DFT results

Compound, Space group, Case, Theory, Result
BaPd(PO4)2, R-3, at 300 K, r2SCAN, κ_lat (a axis) 5.5 W m⁻¹ K⁻¹; LTC along the b-axis 5.5 W m⁻¹ K⁻¹; κL along c 2.8 W m⁻¹ K⁻¹
Nd4MnOSe6, P63mc, at 300 K, r2SCAN, third-order anharmonic force in classically sampled thermal configurations as a percent of the harmonic force 17; percent 4-phonon contribution to τ⁻¹ of heat-carrying phonons 18; coherences' conductivity κC as a percentage of total lattice thermal conductivity 48
cotunnite-type plumbous bromide, -, positive charge carriers (holes), r2SCAN with spin–orbit coupling, thermopower at room temperature for a doping level of 1e+18 cm⁻³ 763 uV/K; thermopower at room temperature for a doping level of 1e+19 cm⁻³ 565 uV/K; thermopower at room temperature for a doping level of 1e+20 cm⁻³ 367 uV/K; thermopower at room temperature for a doping level of 1e+21 cm⁻³ 168 uV/K
trigonal YFeTeO6, "P-31c, no. 163", -, r2SCAN+U, mean Y on-site force constant 177 N/m; mean Fe on-site force constant 271 N/m; mean Te on-site force constant 754 N/m; mean O on-site force constant 226 N/m